DFT results

Calculations on GaY4Mg3 in P4/mmm (+4.5% biaxial strain in the (001) plane, other dimensions held) with PET-OMat-S (machine-learned potential) yield a strain energy of 30.48 meV/atom and an average in-plane stress (tensile positive) of 3.865 GPa.
Calculations on WTa7 in C2/m (+6.75% shear strain between [010] and [001]) with PET-OMat-S (machine-learned potential) yield a strain energy of 11.99 meV/atom and a shearing stress of 3.410 GPa.
With DFT-r2SCAN, we obtain for ordered HgSe0.2Te0.8 in I-4m2 (+3.6% shear strain between [001] and [110]) a strain energy of 2.690 meV/atom and a shearing stress of 0.699 GPa.
With PET-OMat-S+D3(BJ) (machine-learned potential), we obtain for RhK2CsO2 in I4/mmm (+3% biaxial strain in the (001) plane) a strain energy of 6.859 meV/atom and an average in-plane stress (tensile positive) of 1.502 GPa.